Computed values

Crystal; Case; Theory; Remark; Log10 of the uptake rate on TiN(100) over that on SiO2 (250 °C)
bare TiN(100) versus amorphous SiO2 with 4.1 OH per nm²; "initial uptake of MoCl5 after the inhibitor benzotriazole (100 Pa; a layer with a one-molecule gap in each cell wherever it stays), precursor at 10 Pa"; transition-state theory on optB88-vdW//r2SCAN+rVV10 (no better than guessing on published processes); "r2SCAN+rVV10 missed its lab check on sticking probabilities; first steps on ideal surfaces, not a film's selectivity; one patch of a glass that a learned potential made; the slab has a lower form; this approach missed its lab check on selectivity; uptake on SiO2 may be too low; uptake on TiN(100) is rough"; -8.3